Computed values

When La4NiRu2 (Fdd2) is calculated with r2SCAN, the mean Bader charge on lanthanum atoms is 1.10 e, the mean Bader charge on nickel atoms is -1.22 e and the mean Bader charge on ruthenium atoms is -1.59 e.
We ran r2SCAN+U on Ce₂CsBr₇ (#62) and found that its EFG Vzz (Cs) is 3.34 ×10²¹ V/m², its ηQ(Cs) is 0.11, its magnitude of the Cs quadrupole coupling constant is 0.277 MHz and its maximum cesium nuclear quadrupole resonance (NQR) frequency is 0.059 MHz.
When Hf3Ru5B2 (P4/mbm) is calculated with r2SCAN, the unscreened plasma energy of the conduction electrons is 3.38 eV, the minimum principal-axis bare plasma energy ħω_p,min is 3.13 eV, the lowest plasmon energy is 15.63 eV, the solar absorptance at zero transmittance is 49 %, the visible light transmission (VLT) through a 10 nm film is 21 % and the hyperbolic bandwidth is 0.00 eV.
When Rb2AgBi (Cmcm) is calculated with r2SCAN+rVV10, the hole mass parallel to the c-axis is 1.9 mₑ, the mh* along b is 2.3 mₑ and the a-axis hole effective mass is 4.9 mₑ.
When ZrNa₂Se₂S (#12) is calculated with r2SCAN, the EFG Vzz (S) is -1.27 ×10²¹ V/m², the ηQ(S) is 0.56, the magnitude of the S quadrupole coupling constant is 2.12 MHz and the maximum sulfur nuclear quadrupole resonance (NQR) frequency is 1.12 MHz.
When Ru₂Ba₃O₇ (#65) is calculated with r2SCAN+rVV10, the ruthenium site moment is 1.16 μ_B.
When RaYCuSe3 (Cmcm) is calculated with r2SCAN+rVV10, the average volume of radium atoms by Bader partitioning is 30.1 Å3, the average volume of yttrium atoms by Bader partitioning is 14.9 Å3, the average volume of copper atoms by Bader partitioning is 14.7 Å3 and the average volume of selenium atoms by Bader partitioning is 32.8 Å3.
When Zn₂Pd₈Nb (#12) is calculated with r2SCAN, the Fermi-level density of states is 0.58 per eV per atom.
When Ru₆Bi₄O₁₉ (#1) is calculated with r2SCAN, the electron density-of-states effective mass is 7.7 mₑ, the CB effective density of states at room temperature is 5.4e+20 cm^-3, the splitting between the lowest CB and the next like-spin CB is 0.00 eV, the hole mass is 8.1 mₑ, the DOS effective mass m*_DOS (holes) is 8.7 mₑ and the Nv at room temperature is 6.4e+20 cm^-3.
When ULa₂K₂Se₆ (#12) is calculated with r2SCAN+rVV10 shifted to the HSE06 gap, the theoretical energy difference ΔE (absorption onset minus band gap) is 0.89 eV, the absorption threshold for vertical transitions at α = 10 μm⁻¹ is 3.87 eV, the direct optical absorption coefficient α at λ = 589 nm is 0.00 per μm and the ideal solar cell efficiency for a 0.5 μm thick absorber with direct absorption only is 3.3 %.
We ran HSE06 on Cs4K3LiBr8 (R-3m) and found that its theoretical bandgap energy is 5.34 eV.
We ran r2SCAN+rVV10 on Dy₂GeI₂ (#164) and found that its in-plane (ab) hole effective mass is 0.62 mₑ and its hole mass parallel to the c-axis is 8.6 mₑ.
When K2Hg2TeO6 (C2/m) is calculated with r2SCAN, the me* is 0.39 mₑ.
When C₁₄H₁₄F₆N₂O₆S₂ (#2) is calculated with r2SCAN+rVV10, the occupation n_2p per C atom is 2.6, the normalized first moment of the occupied C 2p projected density of states about the VBM is -4.72 eV, the occupation n_1s per H atom is 0.6, the normalized first moment of the occupied H 1s projected density of states about the VBM is -5.18 eV, the occupation n_2p per O atom is 4.8 and the normalized first moment of the occupied O 2p projected density of states about the VBM is -2.48 eV.
When Pd₃La₄Si (#25) is calculated with r2SCAN, the occupation n_5d per La atom is 2.1, the occupied La 5d band centre relative to EF is -2.11 eV, the occupation n_4f per La atom is 0.2, the occupied La 4f band centre relative to EF is -1.93 eV, the occupation n_4d per Pd atom is 9.2 and the occupied Pd 4d band centre relative to EF is -3.43 eV.
When ZnRh₃Ti₂ (#164) is calculated with r2SCAN, the ε1 at 633 nm is 11 and the ε″(633 nm) is 19.
When InPd₄Y₅ (#123) is calculated with r2SCAN, the partial DOS of Y 4d states at EF per eV and Y atom is 0.64, the partial DOS of Pd 4d states at EF per eV and Pd atom is 0.17, the partial DOS of In 5s states at EF per eV and In atom is 0.023 and the partial DOS of In 5p states at EF per eV and In atom is 0.29.
We ran r2SCAN on Cu₄HfSi₂ (#136) and found that its volume-normalized absorption cross section of a small nanosphere in water (400–700 nm) is 16 μm²/μm³ and its volume-normalized absorption cross section of a small nanosphere in water (700–1350 nm) is 6.1 μm²/μm³.
When CoSi₄ (#139) is calculated with r2SCAN, the volume-normalized absorption cross section of a small nanosphere in water (400–700 nm) is 12 μm²/μm³ and the volume-normalized absorption cross section of a small nanosphere in water (700–1350 nm) is 4.1 μm²/μm³.
We ran r2SCAN on Rh₅MnS (#123) and found that its L* value is 81, its colour parameter a* is 1, its b* is -1 and its metric chroma C*ab is 2.
When C₁₄H₁₅Br₂NO (#2) is calculated with r2SCAN+rVV10, the ΔEf is -0.12 eV per atom.
We ran r2SCAN on PtPd₄Ba₈ (#166) and found that its minimum Ba–Pd interatomic distance is 3.15 Å and its minimum Ba–Pt interatomic distance is 3.20 Å.
When Sr2RhTeO6 (C2/m) is calculated with r2SCAN, the avg. spin mag. moment per Rh (own + induced) is 1 μ_B.
When TlMnAlF6 (Imma) is calculated with r2SCAN+U, the mean Bader charge on thallium atoms is 0.92 e, the mean Bader charge on manganese atoms is 1.66 e, the mean Bader charge on aluminum atoms is 2.64 e and the mean Bader charge on fluorine atoms is -0.87 e.